First-principles data

HSE06 ΔSCF on r²SCAN+rVV10 geometries predicts that a surface Hf atom (bonded to 7 O; 1.6 Å below the adsorbate-free surface's top heavy atom) beside intact adsorbed aniline on hydroxylated monoclinic HfO$_2$($\bar{1}$11) surface (2.3 terminal OH/nm², 2.3 bridging OH/nm²) (areal coverage of 0.76 per square nanometer) (remark: its lab check passed, but had no case like this; less sure for a transition metal in a compound) has an E$_B$(Hf 4f7/2) − E$_B$(substrate Hf 4f7/2) of 0.32 eV.